DFT results

With optB88-vdW, we obtain for Pd8Zn2As (Immm) a DOS within ~0.4 eV of E_F of 0.475 states/eV per atom.